Within r²SCAN, Sr2Ir3AgGa4 (P-4m2, tetragonal) is found to have a Vzz at the Sr nucleus of -2.35 ×10²¹ V/m², an asymmetry parameter of the electric field gradient at Sr of 0.80, an absolute value of eQV_zz/h at the strontium nucleus of 17.4 MHz, a highest NQR transition frequency for Sr of 2.74 MHz, a Vzz at the Ag nucleus of 13.9 ×10²¹ V/m² and an asymmetry parameter of the electric field gradient at Ag of 0.00.
Ca2Mg3Pt2 (C2/m) was studied in r²SCAN, where its Vzz at the Ca nucleus equals -2.49 ×10²¹ V/m², its asymmetry parameter of the electric field gradient at Ca equals 0.53, its absolute value of eQV_zz/h at the calcium nucleus equals 2.46 MHz and its highest NQR transition frequency for Ca equals 0.512 MHz.
LaGdCu2O2Te2 (P4mm, tetragonal) was studied in r²SCAN, where its Vzz at the O nucleus equals -1.03 ×10²¹ V/m², its asymmetry parameter of the electric field gradient at O equals 0.51, its absolute value of eQV_zz/h at the oxygen nucleus equals 0.635 MHz and its highest NQR transition frequency for O equals 0.182 MHz.
Within r²SCAN, LaPdGa11 (C2/m, monoclinic) is found to have a Vzz at the La nucleus of 7.56 ×10²¹ V/m², an asymmetry parameter of the electric field gradient at La of 0.45, an absolute value of eQV_zz/h at the lanthanum nucleus of 37.7 MHz and a highest NQR transition frequency for La of 7.90 MHz.
Within r²SCAN, ScAu2Al (P63/mmc, hexagonal) is found to have a Vzz at the Sc nucleus of -2.34 ×10²¹ V/m², an asymmetry parameter of the electric field gradient at Sc of 0.00, an absolute value of eQV_zz/h at the scandium nucleus of 12.5 MHz, a highest NQR transition frequency for Sc of 2.67 MHz, a Vzz at the Al nucleus of 3.92 ×10²¹ V/m² and an asymmetry parameter of the electric field gradient at Al of 0.00.
BiCrO3 (Pnma) was studied in r2SCAN+U, where its Vzz at the Bi nucleus equals -13.7 ×10²¹ V/m², its asymmetry parameter of the electric field gradient at Bi equals 0.06, its absolute value of eQV_zz/h at the bismuth nucleus equals 140 MHz, its highest NQR transition frequency for Bi equals 23.3 MHz, its Vzz at the Cr nucleus equals 0.23 ×10²¹ V/m² and its asymmetry parameter of the electric field gradient at Cr equals 0.39.
Within r2SCAN+rVV10, Eu2TeBr2 (R-3m, rhombohedral) is found to have a Vzz at the Br nucleus of -3.32 ×10²¹ V/m², an asymmetry parameter of the electric field gradient at Br of 0.00, an absolute value of eQV_zz/h at the bromine nucleus of 24.8 MHz and a highest NQR transition frequency for Br of 12.4 MHz.
La3YRh8 (R3m, rhombohedral) was studied in r²SCAN, where its Vzz at the Y nucleus equals -0.20 ×10²¹ V/m² and its asymmetry parameter of the electric field gradient at Y equals 0.00.
HfPd (Cmcm) was studied in r²SCAN, where its Vzz at the Hf nucleus equals 3.99 ×10²¹ V/m², its asymmetry parameter of the electric field gradient at Hf equals 0.56, its absolute value of eQV_zz/h at the hafnium nucleus equals 325 MHz, its highest NQR transition frequency for Hf equals 67.4 MHz, its Vzz at the Pd nucleus equals 10.5 ×10²¹ V/m² and its asymmetry parameter of the electric field gradient at Pd equals 0.28.
Sc6Al2CO (Fm-3m, cubic) was studied in r²SCAN, where its Vzz at the O nucleus equals 0.00 ×10²¹ V/m².
Within r²SCAN, Au8Zn3Ga2 (Cmmm, orthorhombic) is found to have a Vzz at the Ga nucleus of 2.25 ×10²¹ V/m², an asymmetry parameter of the electric field gradient at Ga of 0.08, an absolute value of eQV_zz/h at the gallium nucleus of 9.31 MHz and a highest NQR transition frequency for Ga of 4.66 MHz.
Within r²SCAN, Ba4Zn3F14 (P-62m) is found to have a Vzz at the Zn nucleus of -3.64 ×10²¹ V/m², an asymmetry parameter of the electric field gradient at Zn of 0.77, an absolute value of eQV_zz/h at the zinc nucleus of 10.7 MHz and a highest NQR transition frequency for Zn of 2.95 MHz.
SrAu4In5 (C2/m, monoclinic) was studied in r²SCAN, where its Vzz at the Sr nucleus equals -1.60 ×10²¹ V/m², its asymmetry parameter of the electric field gradient at Sr equals 0.34, its absolute value of eQV_zz/h at the strontium nucleus equals 11.8 MHz and its highest NQR transition frequency for Sr equals 1.95 MHz.
Within r²SCAN, LiZn(CO3)(OH) (Pmn21) is found to have a Vzz at the C nucleus of 2.97 ×10²¹ V/m² and an asymmetry parameter of the electric field gradient at C of 0.08.
Within r²SCAN, Sr2TiPd3As4 (P-4m2, tetragonal) is found to have a Vzz at the Sr nucleus of 0.76 ×10²¹ V/m², an asymmetry parameter of the electric field gradient at Sr of 0.01, an absolute value of eQV_zz/h at the strontium nucleus of 5.59 MHz, a highest NQR transition frequency for Sr of 0.932 MHz, a Vzz at the Ti nucleus of 1.91 ×10²¹ V/m² and an asymmetry parameter of the electric field gradient at Ti of 0.00.
Within r²SCAN, Nb2VRu3 (P4/mmm, tetragonal) is found to have a Vzz at the Nb nucleus of -0.24 ×10²¹ V/m², an asymmetry parameter of the electric field gradient at Nb of 0.00, an absolute value of eQV_zz/h at the niobium nucleus of 1.82 MHz, a highest NQR transition frequency for Nb of 0.304 MHz, a Vzz at the V nucleus of 1.06 ×10²¹ V/m² and an asymmetry parameter of the electric field gradient at V of 0.00.